Formula	Case	Theory	Remark	Result
Hf_Ga near the a-HfO2/a-InGaZnO4 interface	2.9 Å into the amorphous InGaZnO4 from interface 1, at a site bonded to 4 O, Fermi level at the VBM of amorphous InGaZnO4, against hcp Hf and α-Ga	HISS	one site in one model; a hybrid's energy for a metal is a doubtful reference; not checked against measurements	formation energy for a defect charge of +1 -8.05 eV
bare β-Ga2O3(010)	band of the rock of CH3 bonded to Si (the highest in wavenumber of 3 such; 3 modes per cell) at the reacting site after the step SiMe3(NMe2) → SiMe3* + NMe2*, 1.4 nm² cell	r²SCAN+rVV10	such values missed their lab check in r2SCAN+rVV10; the product may have lower forms	mean harmonic wavenumber weighted by IR intensity 850 cm-1; vibrational wavenumber in the harmonic approximation with hydrogen exchanged for deuterium 747 cm-1
glassy Si4O5N2	reaction Si-N + H2 → Si-H + H-N of one molecule with one Si-N bond, one typical 1.74 Å Si–N bond, bonded neighbours: 2 O and 2 N for the target Si, 3 Si for the outgoing N, whose back-bonds lie at 115° and 126° to the bond	r²SCAN+rVV10	barely checked against measurements; a learned potential made the glass; probably about 0.2 eV too low, to judge by coupled cluster on molecules; the highest of 3 saddles	relative TS energy ΔE_TS (w.r.t. the gas-phase reactant and guest-free glass) 2.74 eV; energy barrier relative to the most stable pre-reaction complex at the bond 2.72 eV
As vacancy near the interface of pseudomorphic Al0.25Ga0.75As on GaAs(001)	distance from interface 1 into GaAs = 0.7 Å, 4 bonds to Ga	DFT (r2SCAN)	one site in one model; the same calculation in HSE06 missed its lab check	E_t − E_v (+1/-1), GaAs 0.45 eV